- the gas-phase dissociative electron attachment e⁻ + GaF3 → GaF2⁻ + F: r2SCAN-D4//ωB97X-D3(BJ) (remark: not checked against measurements) thermochemical onset at 0 K 2.27 eV
- pristine α-Al₂O₃(0001), band of the umbrella of CH3 bonded to Si (3 modes per cell) at the reacting site after the step SiMe3(NMe2) → SiMe3* + NMe2*, lateral cell size 1.4 nm²: r2SCAN+rVV10 (remark: such values missed their lab check in r2SCAN+rVV10; the product may have lower forms) intensity-weighted mean harmonic frequency 1254 cm⁻¹, harmonic wavenumber after deuteration (H → D) 995 cm⁻¹
- amorphous Ta₂O₅ with 4.7 OH per 100 Å² of surface, MoO2Cl2 adsorbed on a full inhibitor layer of trimethoxy(propyl)silane (bound by Si(nPr)(OMe)3 + H* → SiC5H13O2* + CH4O; 1.6 per nm²), less one molecule per cell,, lateral cell area: 1.27 nm²: optB88-vdW//r2SCAN+rVV10 (remark: not checked against measurements; one patch of a glass that a learned potential made; the slab has a lower form) E_ads of the molecule (negative = bound) -1.18 eV
- Al2La (space group Fd-3m), La vacancy: r2SCAN defect relaxation volume (96-site supercell) -8.2 Å³
- wz-Al₀.₇₅Sc₀.₂₅N with a cation-site B concentration of 8.33%, (0001) film, εxx = εyy = +3%, single SQS cell (Al₃₂Sc₁₂B₄N₄₈): r2SCAN+rVV10 (remark: not checked against measurements) longitudinal acoustic velocity along c (open circuit) 8.90 km s⁻¹
- Σ3 (112)[1-10] symmetric tilt grain boundary in CsCl-type IrAl: PBEsol + spin-orbit coupling + Landauer transport (remark: the same calculation in r2SCAN missed its lab check on pure metals' clean boundaries) Sharvin-corrected specific resistance 2.99 fΩ m², electron reflection coefficient R (mean) 48.0 %, Landauer conductance per unit cross-sectional area 0.1606 ×10¹⁵ S/m²
- reaction HfCl* → Hf* + Cl* on Si-terminated HfSi(210) (axes b < c < a): harmonic transition-state theory on rev-vdW-DF2 (remark: this method missed its lab check on barriers) log10 of the forward rate constant in s⁻¹ at 200 °C 0.5, log10 of the forward rate constant in s⁻¹ at 300 °C 2.6, log10 of the forward rate constant in s⁻¹ at 400 °C 4.1, log10 of the site-normalized backward rate constant in s⁻¹ at unit coverages, 300 °C 10.7
- Cu adatom on Zr(0001): PBEsol minimum adatom–Zr distance at the TS of the lowest-barrier hop 2.59 Å, hTS of the easiest hop (zero at the clean surface's outermost atom) 1.84 Å, abs(μ_spin) on the adatom (Hirshfeld, easiest-hop saddle) 0.00 μB